Computed values

With r2SCAN+rVV10, we obtain for In2TeS2 (space group Cmc21, No. 36) a D_calc of 4.75 g/cc and a cohesive energy of 3.39 eV per atom.

Calculations on YbSb2O4Cl (space group P21/c) with r2SCAN meta-GGA yield a D_calc of 6.61 g/cc, an energy relative to competing phases of 10 meV per atom and a cohesive energy of 4.54 eV per atom.

Calculations on Tl3NbTe4 (space group I-43m, No. 217) with r2SCAN meta-GGA yield a D_calc of 6.84 g/cc, an energy relative to competing phases of 0 meV per atom and a cohesive energy of 3.14 eV per atom.

Calculations on ThV2O6 (space group Cmmm, No. 65) with r2SCAN meta-GGA yield a D_calc of 6.56 g/cc, an energy relative to competing phases of 51 meV per atom, a cohesive energy of 6.70 eV per atom and a density of states at the Fermi energy of 0.15 per eV per atom.

Calculations on V2Pt (space group Cmcm, No. 63) with DFT (PBE) yield a D_calc of 11.62 g/cc, an energy relative to competing phases of 110 meV per atom, a cohesive energy of 5.80 eV per atom and a density of states at the Fermi energy of 1.16 per eV per atom.

With r2SCAN meta-GGA, we obtain for CsSr2TcO6 (space group R3, No. 146) a D_calc of 5.29 g/cc, an energy relative to competing phases of 76 meV per atom and a cohesive energy of 4.99 eV per atom.

With r2SCAN meta-GGA, we obtain for Na2Ni3In7 (space group P-3m1, No. 164) a D_calc of 6.52 g/cc, an energy relative to competing phases of 36 meV per atom, a cohesive energy of 2.93 eV per atom and a density of states at the Fermi energy of 0.41 per eV per atom.

Experimentally, Li7VN4 (fluorite superstructure, P-43n) has a density of 2.33 g/cm³ (X-ray diffraction). Calculations on lithium nitridovanadate (Li7VN4) (space group I-42m, No. 121) with r2SCAN meta-GGA yield a D_calc of 2.37 g/cc, an energy relative to competing phases of 30 meV per atom and a cohesive energy of 3.80 eV per atom.

Calculations on As4Te3 (space group R-3m, No. 166) with r2SCAN+rVV10 yield a D_calc of 5.98 g/cc, an energy relative to competing phases of 66 meV per atom, a cohesive energy of 2.76 eV per atom and a density of states at the Fermi energy of 0.07 per eV per atom.

With DFT (PBE), we obtain for L12 VPt3 (no spin) a D_calc of 17.63 g/cc, a cohesive energy of 5.89 eV per atom and a density of states at the Fermi energy of 2.22 per eV per atom.

With r2SCAN meta-GGA, we obtain for La2PtGe6 (space group Cmmm, No. 65) a D_calc of 7.44 g/cc, an energy relative to competing phases of 147 meV per atom, a cohesive energy of 4.65 eV per atom and a density of states at the Fermi energy of 0.43 per eV per atom.

With optB86b-vdW, we obtain for Ag2NO3 (space group I-42m, No. 121) a D_calc of 5.06 g/cc and an energy relative to competing phases of 134 meV per atom.

Calculations on RbBrCl2 (space group P6222, No. 180) with r2SCAN meta-GGA yield a D_calc of 1.60 g/cc, an energy relative to competing phases of 102 meV per atom and a cohesive energy of 2.28 eV per atom.

With r2SCAN+rVV10, we obtain for Ba2SrTe4 (space group C2/m) a D_calc of 4.99 g/cc, an energy relative to competing phases of 132 meV per atom and a cohesive energy of 4.01 eV per atom.

Calculations on TiP2Se3S3 (space group P-1, No. 2) with r2SCAN meta-GGA yield a D_calc of 3.23 g/cc, an energy relative to competing phases of 10 meV per atom and a cohesive energy of 3.70 eV per atom.

With r2SCAN meta-GGA, we obtain for Ni2CuAl5 (space group R3m, No. 160) a D_calc of 4.55 g/cc, a cohesive energy of 4.35 eV per atom and a density of states at the Fermi energy of 0.29 per eV per atom.

With r2SCAN meta-GGA, we obtain for TaRuB (space group Pmma, No. 51) a D_calc of 13.41 g/cc, an energy relative to competing phases of 15 meV per atom, a cohesive energy of 7.48 eV per atom and a density of states at the Fermi energy of 0.53 per eV per atom.

With r2SCAN meta-GGA, we obtain for silver pertechnetate (AgTcO4) (space group I-42m, No. 121) a D_calc of 4.94 g/cc, an energy relative to competing phases of 44 meV per atom and a cohesive energy of 4.60 eV per atom.

Calculations on Au3NbTe4 (space group P-43m, No. 215) with r2SCAN+rVV10 yield a D_calc of 8.29 g/cc, an energy relative to competing phases of -2 meV per atom and a cohesive energy of 3.77 eV per atom.

With DFT (PBE), we obtain for FeCuSb (space group P4/nmm, No. 129) a D_calc of 8.26 g/cc, an energy relative to competing phases of 48 meV per atom, a cohesive energy of 3.67 eV per atom and a density of states at the Fermi energy of 0.36 per eV per atom.

With r2SCAN+rVV10, we obtain for Ni2SeBr2 (space group P-3m1, No. 164) a D_calc of 5.84 g/cc, an energy relative to competing phases of 17 meV per atom and a cohesive energy of 3.64 eV per atom.

Calculations on Ba2TaO3(BO3) (space group Cmcm, No. 63) with r2SCAN meta-GGA yield a D_calc of 6.08 g/cc, an energy relative to competing phases of 75 meV per atom and a cohesive energy of 6.62 eV per atom.

With r2SCAN meta-GGA, we obtain for PtTl2 (space group I4/mcm) a D_calc of 14.80 g/cc, a cohesive energy of 3.39 eV per atom and a density of states at the Fermi energy of 0.362 per eV per atom.

With r2SCAN meta-GGA, we obtain for Sr3Fe2O5I2 (space group I4/mmm, No. 139) a D_calc of 5.15 g/cc, an energy relative to competing phases of -6 meV per atom and a cohesive energy of 4.91 eV per atom.

Calculations on half-Heusler LaPdBi with r2SCAN meta-GGA yield a D_calc of 9.05 g/cc and an energy relative to competing phases of -91 meV per atom.

In experiments on LaCoO3 (R-3c), the density is 7280 kg/m³ (298 K, from lattice constants). Calculations on rhombohedral lanthanum cobalt oxide with DFT (PBE) yield a D_calc of 7.24 g/cc, a cohesive energy of 5.94 eV per atom and a density of states at the Fermi energy of 0.20 per eV per atom.

With DFT (PBE), we obtain for Li2MnCl6 (space group P42/mnm, No. 136) a D_calc of 2.44 g/cc, an energy relative to competing phases of 44 meV per atom and a cohesive energy of 3.02 eV per atom.

Calculations on Li7Cu2Ga (space group Imma, No. 74) (no spin) with r2SCAN meta-GGA yield a D_calc of 2.76 g/cc, a cohesive energy of 2.22 eV per atom and a density of states at the Fermi energy of 0.286 per eV per atom.

Calculations on TiV8 (space group I4/mmm) with DFT (PBE) yield a D_calc of 6.06 g/cc, a cohesive energy of 5.35 eV per atom and a density of states at the Fermi energy of 1.81 per eV per atom.

With DFT (PBE), we obtain for β-RbCrCl3 a D_calc of 2.88 g/cc, an energy relative to competing phases of 63 meV per atom and a cohesive energy of 3.25 eV per atom.

With r2SCAN+rVV10, we obtain for W2Te3S (space group R3m) a D_calc of 8.98 g/cc, an energy relative to competing phases of 46 meV per atom and a cohesive energy of 4.83 eV per atom.

With r2SCAN meta-GGA, we obtain for Ba2Ag2NiO2S2 (space group I4/mmm, No. 139) a D_calc of 6.38 g/cc, an energy relative to competing phases of 153 meV per atom and a cohesive energy of 4.37 eV per atom.